Simulation summary

Ni3Sn (Pmmn), (201) surface, no spin | r2SCAN | work function φ 4.7 eV
Ti3O (Pmma), (011) surface | r2SCAN | work function φ 3.8 eV
Ba4GeO (Cmcm, #63), (100) surface | r2SCAN | work function φ 2.2 eV
Cu3SbTe4 (I-42m), (102) surface | r2SCAN+rVV10 | work function φ 5.1 eV
BaNd4Os5Si15 (I4, #79), (110) surface | r2SCAN | work function φ 3.6 eV
VTc2Sb (Fm-3m), (210) surface | r2SCAN+rVV10 | work function φ 4.4 eV
MgIr2Be2 (P4/mbm, #127), (100) surface | r2SCAN | work function φ 3.6 eV
Rh5Ge3 (R-3m), (11-20) surface | r2SCAN | work function φ 4.8 eV
La2SnTe (R-3m), (10-17) surface | r2SCAN | work function φ 3.8 eV
LiLaPd6B (P4/nmm, #129), (201) surface | r2SCAN | work function φ 3.9 eV
Ti2TaSiB2 (Cmcm, #63), (021) surface | r2SCAN | work function φ 3.9 eV
BaAu4In4 (P42/nmc, #137), (103) surface | r2SCAN | work function φ 3.8 eV
LuHf2Pt3Sn2Bi (Cmc21, #36), (010) surface | r2SCAN | work function φ 3.6 eV
Co4PtB3 (I4/mcm, #140), (102) surface | r2SCAN | work function φ 4.9 eV
Ta3Mo8N18 (Amm2, #38), (010) surface | r2SCAN | work function φ 3.8 eV
LaSi2 (P4332), (100) surface | r2SCAN | work function φ 3.4 eV
KTi2Ta4Bi2 (I4/mmm, #139), (001) surface | r2SCAN | work function φ 2.2 eV
fluorite-type CuAl2 (Fm-3m, #225), (331) surface | r2SCAN | work function φ 4.4 eV
TaOsIr (Pnma, #62), (013) surface | r2SCAN | work function φ 4.7 eV
Pt8Pb (I4/mmm, #139), (101) surface | r2SCAN | work function φ 4.8 eV
Pt2CuAg (R-3m, #166), (10-17) surface | r2SCAN+rVV10 | work function φ 5.1 eV
Zr2MoMnGe2 (P-4m2, #115), (110) surface | r2SCAN | work function φ 4.0 eV
CdIn2N2 (P63/mmc, #194), (0001) surface | r2SCAN | work function φ 3.7 eV
ScTi2B6 (R-3m, #166), (11-23) surface | r2SCAN | work function φ 4.2 eV